Ge3N4 (I-43d, no. 220), sulfur substituting for nitrogen, 1 in every 16 substituted
functional: MACE-MPA-0 (machine-learned potential)
energy of substitution: 1.55 eV

B2Al3P4As (R3m, no. 160), silicon substituting for phosphorus (site 2 of 4), 1 in every 16 substituted
functional: r2SCAN
energy of substitution: 0.98 eV

HfMoAs4 (Cm, no. 8), antimony substituting for arsenic (next to 3 As, 2 Hf and 3 Mo), 1 in every 24 substituted
functional: PW91
remark: doubtful: it includes the strain energy of another functional's geometry
energy of substitution: 0.55 eV

InCu7O4 (C2/m, no. 12), fluorine substituting for oxygen (3-fold site), 1 in every 8 substituted
functional: PBEsol
energy of substitution: 0.20 eV

GaS, Fe substituting for Ga in a sheet, 1 in 18
functional: SevenNet-l3i5 (machine-learned potential)
energy of substitution: 1.44 eV

Ti2GaAs3 (P-6m2, no. 187), germanium substituting for arsenic (next to 3 Ga and 3 Ti), 1 in every 12 substituted
functional: r2SCAN
energy of substitution: 0.52 eV

SnSSe (P3m1, no. 156), arsenic substituting for sulfur (site 3 of 3), 1 in every 12 substituted
functional: PBE+D3(BJ)
energy of substitution: 1.85 eV

CdZnTi2O6 (R3, no. 146), gallium substituting for zinc, 1 in every 4 substituted
functional: PET-OMat-S (machine-learned potential)
energy of substitution: -0.23 eV

Sr2Ni2SiGe (Pmm2, no. 25), arsenic substituting for germanium, 1 in every 4 substituted
functional: PET-OMat-S (machine-learned potential)
energy of substitution: -0.90 eV

ordered Si1.25Ge1.75N4 (P1, no. 1), oxygen substituting for nitrogen (site 10 of 16), 1 in every 16 substituted
functional: PBE
energy of substitution: -0.37 eV

In2GaSb3 (P3m1), Cd substituting for In (site 1 of 2), 1 in 8
functional: PBEsol
energy of substitution: 0.38 eV

As, substitutional selenium dopant in a sheet, biaxially strained in plane by +2%, doped at 1 in 32
functional: MACE-MPA-0 (machine-learned potential)
energy of substitution: 0.12 eV

Cs4AgAu3O4 (Fmm2, no. 42), lead substituting for gold (site 1 of 2), 1 in every 9 substituted
functional: PBEsol
energy of substitution: 0.71 eV

HfTi3C2N2 (Pm, no. 6), niobium substituting for titanium (site 3 of 3), 1 in every 12 substituted
functional: PET-OMat-S (machine-learned potential)
energy of substitution: 1.11 eV

V6GaSi (Pm-3, no. 200), germanium substituting for gallium, 1 in every 4 substituted
functional: PBE
remark: doubtful: it includes the strain energy of another functional's geometry
energy of substitution: -0.66 eV

ordered Si0.5Ge0.5 (P21, no. 4), boron substituting for silicon (site 7 of 8), 1 in every 16 substituted
functional: MACE-MPA-0 (machine-learned potential)
energy of substitution: 0.98 eV

TaNbAsP (Imm2, no. 44), silicon substituting for arsenic, 1 in every 9 substituted
functional: PBE
remark: doubtful
energy of substitution: 0.67 eV

Li2TaNbO6 (R3, no. 146), cadmium substituting for lithium (site 1 of 2), 1 in every 8 substituted
functional: PBEsol
remark: doubtful: it includes the strain energy of another functional's geometry
energy of substitution: 3.62 eV

KCoO2 (Cmme, no. 67), tin substituting for cobalt, 1 in every 8 substituted
functional: LDA
energy of substitution: -0.85 eV

CSi5 (P3m1, no. 156), boron substituting for silicon (site 2 of 5), 1 in every 20 substituted
functional: LDA
remark: doubtful: it includes the strain energy of another functional's geometry
energy of substitution: -0.68 eV

TaSi3C2Ge2 (Cm), Sb substituting for Si (site 1 of 3), 1 in 9
functional: LDA
remark: doubtful: it includes the strain energy of another functional's geometry
energy of substitution: 2.14 eV

TiTa3C3 (R3m), Nb substituting for Ta (site 1 of 3), 1 in 12
functional: r2SCAN
energy of substitution: 0.05 eV

hexagonal close-packed Ag, substitutional zinc dopant, 1 in every 36 substituted
functional: PBE
remark: doubtful: it includes the strain energy of another functional's geometry
energy of substitution: -0.28 eV

Ti2ReB2 (P4/mbm), Cr substituting for Re, 1 in 6
functional: PBEsol
energy of substitution: 0.85 eV